Crystal  Symmetry  System  Method  Result  expt.
As3InPd3  Pmn2_1, #31  -  r²SCAN+rVV10  ρ_calc 8.51 g/cc; decomposition energy ΔEd (compound minus competing phases) 93 meV/atom; atomisation energy per atom 3.95 eV per atom; density of states at the Fermi energy 0.39 per eV per atom  -
Gd3In5O12  P-6m2  -  r2SCAN  ρ_calc 7.01 g/cc; decomposition energy ΔEd (compound minus competing phases) 242 meV/atom; atomisation energy per atom 5.22 eV per atom  -
Se7Sn  P1, #1  -  r²SCAN+rVV10  ρ_calc 5.22 g/cc; decomposition energy ΔEd (compound minus competing phases) 32 meV/atom; atomisation energy per atom 2.93 eV per atom; density of states at the Fermi energy 0.07 per eV per atom  -
AgF2MnO4Sb  P2_1/c, #14  -  r²SCAN+U+rVV10  ρ_calc 5.88 g/cc; decomposition energy ΔEd (compound minus competing phases) 7 meV/atom  -
Be3MgO4  Cc, #9  -  r2SCAN  ρ_calc 3.06 g/cc; decomposition energy ΔEd (compound minus competing phases) 82 meV/atom; atomisation energy per atom 5.95 eV per atom  -
Pd2Rh  Immm, #71  -  r2SCAN  ρ_calc 11.87 g/cc; decomposition energy ΔEd (compound minus competing phases) 60 meV/atom; atomisation energy per atom 4.49 eV per atom; density of states at the Fermi energy 0.69 per eV per atom  -
AuO6V3  P2/m, #10  -  r²SCAN+U  ρ_calc 5.79 g/cc; decomposition energy ΔEd (compound minus competing phases) 130 meV/atom  -
AsHfMg2  Cmcm, #63  -  r²SCAN+rVV10  ρ_calc 6.54 g/cc; decomposition energy ΔEd (compound minus competing phases) 253 meV/atom; atomisation energy per atom 3.69 eV per atom; density of states at the Fermi energy 0.39 per eV per atom  -
ZrTi3CrMn3Fe4  Pm  -  r2SCAN  ρ_calc 6.64 g/cc; atomisation energy per atom 4.43 eV per atom; density of states at the Fermi energy 0.607 per eV per atom  -
MgNb2O4  Pnnm  no spin  r2SCAN  ρ_calc 5.83 g/cc; atomisation energy per atom 6.46 eV per atom  -
CLi3Mn  P4/nmm, #129  -  r2SCAN  ρ_calc 2.31 g/cc; decomposition energy ΔEd (compound minus competing phases) 116 meV/atom; atomisation energy per atom 3.05 eV per atom; density of states at the Fermi energy 0.33 per eV per atom  -
Y2Zn2TaN5  P1  -  r2SCAN  ρ_calc 6.94 g/cc; decomposition energy ΔEd (compound minus competing phases) 39 meV/atom; atomisation energy per atom 5.47 eV per atom  -
F4Ti  P-42_1m, #113  -  r²SCAN+U+rVV10  ρ_calc 3.37 g/cc  F4Ti (Pnma): density = 2.8 g/cm³ (298 K)
LuCu3O4  Pm-3n  -  r²SCAN+U  ρ_calc 8.25 g/cc; decomposition energy ΔEd (compound minus competing phases) 128 meV/atom; density of states at the Fermi energy 0.22 per eV per atom  -
Cu3KNi5  P3, #143  -  r2SCAN  ρ_calc 5.78 g/cc; decomposition energy ΔEd (compound minus competing phases) 61 meV/atom; atomisation energy per atom 3.92 eV per atom; density of states at the Fermi energy 0.85 per eV per atom  -
Mg5O6V  P-3m1, #164  -  r²SCAN+U  ρ_calc 3.95 g/cc; decomposition energy ΔEd (compound minus competing phases) 0 meV/atom  -